{"compound": "PdNb2Te6", "system": "Sn substituting for Nb in a sheet, 1 in 6", "method": "PBEsol", "E_vac − E_F [eV]": 4.58}
{"compound": "Al2 Pt3 Zn1 Zr3", "system": "(010) film, t_film ≈ 12 Å, surface ∥ parent {10-10}_hex, Cu replacing the outermost Pt", "method": "HISS+SOC", "E_vac − E_F [eV]": 3.70}
{"compound": "Al2 O6 W1", "space_group": "P-31m", "system": "neutral V_Al, 27-atom host supercell", "method": "LDA", "net spin magnetization integrated over the cell [Bohr magnetons]": 2.98, "maximum local spin moment [Bohr magnetons]": 0.374}
{"compound": "S4 Sn1 Te1", "space_group": "Pmn21", "method": "TPSS", "remark": "doubtful", "effective mass of electrons [m_0]": 0.25}
{"compound": "TiTaFeCo", "space_group": "F-43m", "system": "neutral Ta-on-Co antisite, 32-atom cell", "method": "r²SCAN+rVV10", "near-Fermi-level density of states (DOS, window half-width ≈ 0.4 eV) [states/eV per atom]": 0.625, "near-E_F spin polarization [%]": 49.77, "maximum local spin moment [Bohr magnetons]": 1.491}
{"compound": "Cl6 Cs1 In1 Mn1", "space_group": "P312", "system": "(11-20)-oriented surface, d_slab = 9.8 Å", "method": "HSE06", "maximum local spin moment [Bohr magnetons]": 4.620}
{"compound": "Ge1 S2 Se2 Sn1", "space_group": "P21/m", "system": "sheet, 1-layer", "method": "r²SCAN+rVV10", "remark": "doubtful", "CBM depth below vacuum [eV]": 5.77}
{"compound": "Sc3PdCu8", "space_group": "P3m1", "system": "neutral Pd-on-Cu antisite (site 1 of 4), 36-atom cell", "method": "r²SCAN+SOC", "near-Fermi-level density of states (DOS, window half-width ≈ 0.4 eV) [states/eV per atom]": 0.572}
{"compound": "MgSc4AgZn2", "space_group": "R-3m", "system": "(11-20) surface, 11.9 Å film", "method": "LDA", "near-Fermi-level density of states (DOS, window half-width ≈ 0.2 eV) [states/eV per atom]": 1.156}
{"compound": "Hf1 Pd1", "space_group": "Cmcm", "system": "Pt_Pd, 1 out of 12", "method": "r²SCAN+SOC", "near-Fermi-level density of states (DOS, window half-width ≈ 0.4 eV) [states/eV per atom]": 0.576}
{"compound": "AgRh3Ni5", "space_group": "Fmm2", "method": "PBEsol", "magnetic moment [Bohr magnetons per atom]": 0.58}
{"compound": "As2 Ga1 In5 Sb4", "space_group": "Pm", "method": "PBEsol", "near-Fermi-level density of states (DOS, window half-width ≈ 0.4 eV) [states/eV per atom]": 0.495}